Calculated properties

## non-crystalline In-Ga oxide of metal composition In:Ga = 2:1, 24 Ga atoms, defect-free, melt-quenched sample 1
HSE06 on r2SCAN geometries results
remark: such values missed their lab check; a learned potential made the glass
mean absolute ⁷¹Ga quadrupolar coupling constant C_Q over all sites: 18.7 MHz
mean absolute value of C_Q (eQV_zz/h) for ⁷¹Ga in the 15 GaO4 units: 18.7 MHz
mean absolute value of C_Q (eQV_zz/h) for ⁷¹Ga in the 9 GaO5 units: 18.7 MHz

## dried amorphous SiO2 surface with strained, exposed Si and a free OH density of 1.4 nm⁻², surface Si atom (bonded to 3 O, and to Cl of the adsorbate; 0.9 Å below the adsorbate-free surface's top heavy atom) beside reacted TaCl5 (inserted into a surface Si-O bond), adsorbate coverage of 0.69 per nm²
r2SCAN on r2SCAN+rVV10 geometries results
remark: one small patch, and a learned potential made the glass; the surface is metastable, as it has a lower form; other products may be lower
ground-state q_Bader(Si): 3.15 e
Bader charge of Si with the core hole (hole charge included): 3.16 e

## Pca2_1 HfO2 (011) slab in vacuum (6 cation layers), P_s along c, 1 × (OH⁻ on the + face, H⁺ on the − face) adsorbed per cell of area 37 Å²
one-shot HSE06 on r2SCAN+rVV10 orbitals and geometries results
remark: not checked against measurements
surface energy (mean of both faces, relative to the crystal and free H2O at 0 K): 1.14 J/m^2
energy above the monoclinic bulk (space group P21/c), with H2O referenced to the free molecule at 0 K: 511.1 meV per cation
ΔE_bulk of the parent phase relative to the m-phase (P21/c): 71.9 meV per cation
reaction energy relative to the bare film per pair of charges added to the surfaces, with uptake of H2O (negative if favorable): -3.084 eV

## interstitial H in amorphous In-Ga-Zn oxide (In:Ga:Zn = 1:3:6), charge -1, as a hydroxyl whose O is bonded to Ga at 1.93 Å, Zn at 1.93 Å, with the next O 2.34 Å from H
r2SCAN results
remark: a learned potential made the glass; this method's wavenumbers just missed their lab check
harmonic O–H stretch wavenumber: 3721 cm-1
bond length d(O-H): 0.966 Å
Bader charge of H: 0.58 e

## diamond (carbon), Sc_{C}, using elemental reference phases for the atomic chemical potentials
HSE06 results
remark: a hybrid suits this metal reservoir poorly; not checked against measurements
defect formation energy with E_F halfway between the VBM and CBM: 11.53 eV
preferred defect charge q with the electron chemical potential at mid-gap: -1 e
formation energy (charge +1, Fermi level at VBM): 11.45 eV
formation energy (charge 0, Fermi level at VBM): 12.16 eV
formation energy (charge -1, Fermi level at VBM): 14.18 eV

## monoclinic (P21/c) Hf0.5Zr0.5O2 where Al and Y occupy 3.12% and 3.12% of the cation sites and compensating vacancies occupy 1.56% of the O sites, fully relaxed, single Hf15Zr15AlYO63 SQS
HSE06 on r2SCAN+rVV10 geometries results
remark: not checked against measurements
calculated bandgap (counting any defect levels): 5.40 eV

## clean (0001) facet of Ru, reaction Hf(OtBu)4 → C16H35HfO4* + H* (by C-H scission; Hf(OtBu)4 = tetrakis(tert-butoxo)hafnium) at a full inhibitor layer of butanethiol (bound by BuSH → C4H9S* + ½ H2; 5.7 per nm²), cell footprint 1.57 nm²
r2SCAN+rVV10 results
remark: not checked against measurements; from a constrained structure, not a true saddle; the inhibitors move aside, over an unknown barrier
E_TS relative to the separated reactants: 3.92 eV
activation energy E_a referenced to the adsorbed state: 4.70 eV
ΔE_TS = E_TS(with inhibitor) − E_TS(without inhibitor), best site on each surface: 6.23 eV

## the reaction Ir(CH2CHCH2)* → Ir* + CH2CHCH2* on Ir(111)
rev-vdW-DF2 results
remark: this method missed its lab check
barrier height from the adsorbed reactant to the transition state: 1.07 eV

## fully oxygen-covered TiN(111), with the O adatoms extending the N sublattice and a third of them carrying H, Mo atom (in ClMoO2; bonded to 2 O and Cl, and to O of the surface) of the adsorbed product of the step O-H* + MoO2Cl2 → O-MoO2Cl* + HCl, adsorbate coverage of 1.08 per nm²
r2SCAN+rVV10 results
remark: an idealized termination; the product may have lower forms
bond length d(Mo-O): 1.70 Å
bond length d(Mo-Cl): 2.25 Å
d(Mo–O_surf): 1.91 Å
perpendicular height above the outermost heavy atom of the adsorbate-free substrate: 2.0 Å

## β-Si3N4 (P63/m), Ge on Si's site next to interstitial H, charge 0, spin 1/2, about Cs symmetry, nucleus: H with 1 N at 1.00 Å, part of the defect, 2.36 Å from the atom with the most spin
HSE06 results
remark: this charge is never the stable one
¹H HFC A_xx (principal value of smallest magnitude): -1.04 MHz
intermediate-magnitude principal value of the ¹H hyperfine tensor: -1.64 MHz
strongest principal component of the ¹H hyperfine interaction: 3.40 MHz

## 4H-silicon carbide, 4H polytype, atom: C with 4 Si at 1.89 Å
r2SCAN ΔSCF results
remark: such values missed their lab check
ΔE_B(C 1s) relative to the perfect-crystal C site average: 0.03 eV

## clean Ta(110) single-crystal surface, ordered monolayer of the thiol C6H6S (R-SH → RS* + ½ H2, R = phenyl), packing density 3.72 molecules/nm², 2 per supercell
BEEF-vdW on rev-vdW-DF2 geometries results
remark: not checked against measurements; a packing with broken molecules is lower, so the layer may not last
monolayer formation energy per molecule from the uncoated substrate and the vapor (negative values favorable): -2.57 eV

## gaseous TeMe(SiH3)⁻, doublet, in loosely held pieces, anion of: methyl(silyl)tellurium
ωB97X-D3(BJ) results
Hirshfeld charge of the tellurium atom: -0.61 e
Hirshfeld spin density on Te: 0.09

## InGaZnO4 (amorphous, bare surface), surface Zn atom (bonded to 4 O; 1.7 Å below the adsorbate-free surface's top heavy atom) beside reacted ZnEt2 (split into C2H5Zn (on O) and C2H5 (on In)), adsorbate coverage of 0.86 per nm²
r2SCAN ΔSCF on r2SCAN+rVV10 geometries results
remark: its lab check passed, but had no case like this; one small patch, and a learned potential made the glass; its calibration, in a metal, may not carry over; other products may be lower
Zn 2p3/2 binding energy (referenced to the vacuum level of the adsorbate-free surface, calibrated to one measured line): 1027.52 eV

## clean W(110) single-crystal surface, ordered monolayer of the carboxylic acid C12H24O2 (R-COOH → RCOO* + ½ H2, R = undecyl), packing density 4.04 molecules/nm², 2 per supercell
r2SCAN+rVV10 on rev-vdW-DF2 geometries results
remark: not checked against measurements
monolayer formation energy per molecule from the uncoated substrate and the vapor (negative values favorable): -3.07 eV
substrate work function before coating: 5.02 eV

## aluminum (No. 225), interstitial H-H pair, supercell of 108 lattice sites, H–H distance 1.93 Å, 3 shared host neighbours, the two H having 4 and 6 Al neighbours respectively
RPBE on rescaled r2SCAN geometries results
remark: not checked against measurements; takes r2SCAN's k-mesh correction, which is too large for this functional
binding energy of the complex (positive if association is favoured): -0.106 eV

## interstitial C at the Si-terminated CoSi2(111) ∥ Ta-terminated WC-prototype TaN(0001) coincidence interface, Γ = 1/0.86 atoms/nm², 7:12 interface supercell, twisted by 10.9°, TaN lattice strained -2.2% and -2.2%
RPBE results
remark: the same calculation in r2SCAN missed its lab check; an idealized interface, with no sites tried inside the TaN; the conductor would break within itself first
ΔW_sep per solute atom (Rice-Wang), solute on the TaN fracture surface, negative for embrittlement: -0.87 eV

## a free-standing (101) film of 6 cation layers cut from rutile (P42/mnm) GeO2, at +2% biaxial strain, bare
r2SCAN+rVV10 results
remark: the same calculation in HSE06 missed its lab check; the k-mesh can miss a band edge
ionization energy from the bulk VBM averaged over both surfaces: 8.63 eV

## unimolecular decomposition of MoF3Cl2(g) to MoF2Cl2(g) and F(g)
PBE0-D3(BJ)//ωB97X-D3(BJ) results
remark: not checked against measurements
bond cleavage energy at 0 K: 3.59 eV

## aqueous cleavage of the B-N bond of B(OH)2-NHBH2 (a cluster model of boron nitride) by HF, 3 extra explicit H2O, [etchant] = 1 M, associative pathway
ωB97M-V/SMD//B3LYP-D4 results
remark: this method missed its lab check; the change with temperature is unreliable
Gibbs energy of activation at 80 °C taken as the largest increase from the reactants or any preceding minimum: 78.9 kJ/mol
log10 of the pseudo-first-order Eyring rate constant per bond in s⁻¹ at 80 °C and 1 mol/L etchant: 1.2

## a-Si2N2O with coverages of 1.7 nm⁻² for NH2, 3.4 nm⁻² for OH and 3.4 nm⁻² for NH, etch step (*NH)(*O)SiF2 + HF(g) + HF(g) → (*O)SiF3···*NH2 + HF(g) (HF adding across the Si-N back bond, with a second HF as the proton's relay; once the site has reacted with 1 HF), site: Si, initial bonds (Å): F 1.58, F 1.60, O 1.62, N 1.68, cell area (nm²): 1.18
transition-state theory on RPBE//r2SCAN+rVV10 results
remark: r2SCAN+rVV10 missed its lab check on barriers; a higher saddle may lie on the way; its edge-sharing tetrahedra may be unusually reactive; one patch of a glass that a learned potential made; one site of one small amorphous model; the surface is metastable, as it has a lower form
log10(k/s⁻¹) for barrier crossing from the adsorbed state at 25 °C: -6.0
log10(k/s⁻¹) for barrier crossing from the adsorbed state at 250 °C: 1.5
log10(k/s⁻¹) for barrier crossing from the adsorbed state at 600 °C: 5.4

## gas-phase reaction GaCl2(SH) → GaCl2 + SH
ωB97M(2)//PBE0-D3(BJ) results
remark: not checked against measurements
bond-breaking enthalpy at 298 K: 339.9 kJ/mol

## amorphous In-Ga-Zn oxide (In:Ga:Zn = 3:1:1), H atom (neighbours Ga at 1.58 Å (which has 3 O), In at 2.23 Å (4 O); nearest O at 2.29 and 2.47 Å) at an O vacancy holding one H (charge 0; as H on metal; the missing O was bonded to 2 In, 1 Ga and 1 Zn; nearest metals In at 2.0 Å, In at 2.1 Å, In at 2.5 Å, Zn at 2.6 Å and Ga at 3.2 Å)
HSE06 on r2SCAN geometries results
remark: a learned potential made the glass; this form is never the stable one in HSE06
local s spin magnetization inside the PAW sphere: 0.011 electrons

## dissociation of adsorbed AlBr3 into adsorbed AlBr2 and Br on the Al/Sc-terminated Al3Sc(111) surface
harmonic transition-state theory on optB88-vdW//rev-vdW-DF2 results
remark: the same calculation in rev-vdW-DF2 missed its lab check on barriers
base-10 logarithm of the forward reaction rate constant in s⁻¹ at 200 °C: 11.6
base-10 logarithm of the forward reaction rate constant in s⁻¹ at 300 °C: 11.7
base-10 logarithm of the forward reaction rate constant in s⁻¹ at 400 °C: 11.9
log₁₀(k_−1/s⁻¹), reverse step, per site with θ = 1 for each reacting adsorbate, T = 300 °C: 10.0
common logarithm of the reaction probability per molecule striking the surface from the gas at 300 °C: 0.0